According to MGGAC, tetragonal intermetallic ScNiBi2 (P4/nmm, #129) has a DOS near E_F (about ±0.2 eV) of 0.582 states/eV per atom.
At the r2SCAN level, tetragonal intermetallic Ni4Ag5 (I4/mmm, #139) shows a DOS near E_F (about ±0.2 eV) of 0.563 states/eV per atom, a spin polarization P close to the Fermi level of -47.72 %, a shear modulus (VRH average) of 43.76 GPa, an E_VRH of 117.8 GPa, an elastic stiffness constant C11 of 189.5 GPa and an elastic stiffness constant C12 of 76.62 GPa.
At the optPBE-vdW level, Co4Ni3Cu (P2/m) shows a DOS near E_F (about ±0.2 eV) of 1.065 states/eV per atom, a spin polarization P close to the Fermi level of -70.60 % and a maximum atom-resolved spin moment of 1.664 μB.
At the WC level, tetragonal Hg4 Pb1 S3 Te2 (I4/mmm, #139) shows a DOS near E_F (about ±0.2 eV) of 0.351 states/eV per atom.
According to HSE06, Ca2CdPt4Ge3 (P-4m2) has a DOS near E_F (about ±0.2 eV) of 0.392 states/eV per atom.
According to HSE06, hexagonal Ge1 P2 Zr6 (P-62m, #189) has a DOS near E_F (about ±0.2 eV) of 0.224 states/eV per atom.
At the PBEsol level, tetragonal Au4 O5 Te1 (I4mm, #107) shows a DOS near E_F (about ±0.2 eV) of 0.256 states/eV per atom.
At the SOGGA level, triclinic intermetallic PdAgSn6 (P-1, #2) (on the lattice of PdNiSn6) shows a DOS near E_F (about ±0.2 eV) of 0.442 states/eV per atom.
According to HSE06, monoclinic intermetallic Cr3Co7 (C2/m, #12) (remark: doubtful: a missing or small moment may come from starting with too little spin, or none) has a DOS near E_F (about ±0.2 eV) of 0.518 states/eV per atom.
According to PBEsol, rhombohedral zirconium niobium oxide (ZrNbO4) (R-3m, #166) has a DOS near E_F (about ±0.2 eV) of 0.989 states/eV per atom.
At the HSE06 level, cubic intermetallic ScNi4Cu (F-43m, #216) shows a DOS near E_F (about ±0.2 eV) of 0.374 states/eV per atom.
At the v2-sregTM level, Ag5Li3 (P4/mmm) (+0.5% biaxial strain in the (110) plane) shows a DOS near E_F (about ±0.2 eV) of 0.345 states/eV per atom.
At the LDA level, W3SeS (Cmcm) (remark: doubtful) shows a DOS near E_F (about ±0.2 eV) of 0.698 states/eV per atom.
According to LDA, monoclinic intermetallic V7Mo2 (C2/m, #12) has a DOS near E_F (about ±0.2 eV) of 1.366 states/eV per atom.
At the rev-vdW-DF2 level, monoclinic titanium tantalum niobium carbide (Ti2Ta2Nb2C3) (C2/m, #12) (+1.5% biaxial strain in the (001) plane, other dimensions held) shows a DOS near E_F (about ±0.2 eV) of 0.550 states/eV per atom, a strain energy of 9.987 meV/atom and an average in-plane normal stress (+ tensile, − compressive) of 7.272 GPa.
At the LDA level, Ta2W7 (P-3m1) shows a DOS near E_F (about ±0.2 eV) of 0.360 states/eV per atom.
At the r2SCAN+SOC level, hexagonal hafnium silicide (HfSi2) (P6222, #180) shows a DOS near E_F (about ±0.2 eV) of 0.318 states/eV per atom.
According to LDA, tetragonal intermetallic Sc5CoGa4 (P4/mmm, #123) (-1% biaxial strain in the (001) plane) has a DOS near E_F (about ±0.2 eV) of 0.505 states/eV per atom, a spin polarization P close to the Fermi level of -1.57 % and a maximum atom-resolved spin moment of 0.531 μB.
According to vdW-DF-C09, orthorhombic intermetallic Hf2Mn2Zn (Immm, #71) has a DOS near E_F (about ±0.2 eV) of 1.099 states/eV per atom.
At the BEEF-vdW level, tetragonal Au4 Se5 Te1 (I4/m, #87) (on the lattice of Ag4TeSe5) shows a DOS near E_F (about ±0.2 eV) of 0.460 states/eV per atom.
According to HSE06, trigonal intermetallic MnFe2Co4Ni2 (P3m1, #156) (on the lattice of MnFe2Co4Pd2) has a DOS near E_F (about ±0.2 eV) of 0.389 states/eV per atom, a spin polarization P close to the Fermi level of -45.00 % and a maximum atom-resolved spin moment of 3.725 μB.
At the r2SCAN+SOC level, NbPd2 (Immm) shows a DOS near E_F (about ±0.2 eV) of 0.596 states/eV per atom and a Fermi-surface average of v_F of 5.627 10⁵ m/s.
At the HSE06 level, trigonal C1 Cu1 S2 Sb2 (P3m1, #156) shows a DOS near E_F (about ±0.2 eV) of 0.302 states/eV per atom.
At the r2SCAN level, hexagonal intermetallic SrCuBi (P-6m2, #187) shows a DOS near E_F (about ±0.2 eV) of 0.220 states/eV per atom, a Fermi-surface average of v_F of 3.719 10⁵ m/s, a shear modulus (VRH average) of 28.40 GPa, an E_VRH of 70.82 GPa, an elastic stiffness constant C11 of 106.9 GPa and an elastic stiffness constant C12 of 40.57 GPa.
At the HSEsol+SOC level, hexagonal Al3 Cu1 Ni1 Pd1 Zr3 (P-6, #174) shows a DOS near E_F (about ±0.2 eV) of 0.422 states/eV per atom.
At the PBEsol level, monoclinic Ge1 Pb4 Sn1 (Cm, #8) (-3% uniaxial strain along [010]) shows a DOS near E_F (about ±0.2 eV) of 0.223 states/eV per atom, a strain energy of 3.493 meV/atom and an applied uniaxial stress (σ > 0 for tension) of -1.020 GPa.
At the r2SCAN level, orthorhombic intermetallic V2Sn (Cmcm, #63) (on the lattice of V2Al) shows a DOS near E_F (about ±0.2 eV) of 0.553 states/eV per atom.
At the WC level, rhombohedral Al1 Co1 Ga1 Sc4 Zn1 (R3m, #160) shows a DOS near E_F (about ±0.2 eV) of 0.557 states/eV per atom, a spin polarization P close to the Fermi level of 7.79 % and a maximum atom-resolved spin moment of 1.091 μB.
According to mTASK, orthorhombic calcium copper oxide (CaCu2O3) (Cmmm, #65) has a DOS near E_F (about ±0.2 eV) of 0.306 states/eV per atom.
According to rMS-RPBEl, Sn4C2TeSe (P-6m2) has a DOS near E_F (about ±0.2 eV) of 0.401 states/eV per atom.
According to PBEsol, tetragonal intermetallic RuCuAl4 (P4/mmm, #123) (+2.25% biaxial strain in the (001) plane, other dimensions held) has a DOS near E_F (about ±0.2 eV) of 0.462 states/eV per atom, a strain energy of 11.79 meV/atom and an average in-plane normal stress (+ tensile, − compressive) of 5.033 GPa.
According to MS1, LaO2 (Fm-3m) (remark: doubtful: a missing or small moment may come from starting with too little spin, or none) has a DOS near E_F (about ±0.2 eV) of 1.917 states/eV per atom, a Fermi-surface average of v_F of 1.608 10⁵ m/s and a ΔE (vs. C2/m phase) of 386.0 meV/atom.